DFT results

1. beryllium silicon nitride (space group Pmc21, No. 26), interstitial hydrogen: DFT-r2SCAN (remark: in a cell of 24 atoms) binding energy of one added H atom -3.51 eV, volume that one added H atom takes up 2.8 Å³
2. Hf3Nb4N8 (space group P63/mmc, No. 194): DFT-HSE06 calculated least direct gap 0.17 eV, calculated band gap with spin-orbit coupling 0.16 eV